First-principles data

Task: estimate the PBEsol on rescaled r²SCAN geometries result for cleavage through a sheet of Mg on Cu sites in the (100) plane of Cu (Fm-3m) (3.92 Mg per nm² or 1 per 4 primitive cells of the plane, neutral cell, cut between atomic planes 1.79 Å apart) (remark: not checked against measurements).
Answer: relaxed work of separation (both faces together) 3.16 J/m²

Task: estimate the r²SCAN+rVV10 on rescaled PBEsol geometries result for cleavage on the (11-20) plane of Co (P63/mmc, #194) (fracture between adjacent planes of atoms initially 1.23 Å apart) (remark: not checked against measurements).
Answer: relaxed work of separation (both faces together, in the 1×1 cell) 5.62 J/m², rigid work of separation (both faces together, unrelaxed) 5.83 J/m² and peak traction (in rigid separation, estimated at PBEsol's peak opening) 31.7 GPa

Task: estimate the HSE06 on r²SCAN geometries result for cleavage on the (10-10) plane of SiC (P63mc, #186) (wurtzite, cleaved across the 1.77 Å interlayer spacing, mixed Si/C termination on both faces) (remark: not checked against measurements).
Answer: relaxed work of separation (both faces together, in the 1×1 cell) 5.27 J/m²

Task: estimate the r2SCAN result for cleavage on the (100) plane of AlSb (F-43m, #216) (cleaved between atomic layers 1.54 Å apart, one surface Al-terminated and the other Sb-terminated) (remark: not checked against measurements; the clean faces are a reconstruction, which may need heat to form; may depend on the slab's thickness).
Answer: relaxed work of separation (both faces together, in the 1×1 cell) 2.83 J/m²

Task: estimate the r2SCAN result for cleavage on the (0001) plane of Sb (R-3m, #166) (A7 lattice, split between adjacent planes of atoms spaced 2.37 Å apart) (remark: not checked against measurements).
Answer: relaxed work of separation (both faces together, in the 1×1 cell) 0.298 J/m², rigid work of separation (both faces together, unrelaxed) 0.298 J/m², peak traction (in rigid separation) 1.53 GPa, opening at the peak traction 0.6 Å and rigid work of separation per broken bond 0.10 eV

Task: estimate the r²SCAN+rVV10 on r²SCAN geometries result for cleavage through a sheet of interstitial H in the (111) plane of Rh (Fm-3m, #225) (2 H per primitive in-plane unit cell (planar density 31.98 × 10¹⁴ cm⁻²), electrically neutral cell, fracture plane between layers originally 2.19 Å apart) (remark: not checked against measurements; the guests' form in the crystal is probably only metastable).
Answer: relaxed work of separation (both faces together) 1.303 J/m²

Q: What does r²SCAN+rVV10 on r²SCAN geometries give for cleavage on the (111) plane of TiO2 (P42/mnm, #136) (rutile-type, interlocking corrugated cut (0.24 Å), both surfaces ending in O) (remark: not checked against measurements; may depend on the slab's thickness; the clean faces are a reconstruction, which may need heat to form)?
A: The relaxed work of separation (both faces together, in the 1×1 cell) is 3.05 J/m².

Q: What does r²SCAN+rVV10 on r²SCAN geometries give for cleavage through a sheet of Ag on Ru sites in the (0001) plane of Ru (P63/mmc, #194) (3.95 Ag atoms/nm² (1 per 4 primitive surface cells), charge-neutral supercell, cleaved between atomic layers 2.13 Å apart) (remark: not checked against measurements)?
A: The relaxed work of separation (both faces together) is 5.41 J/m².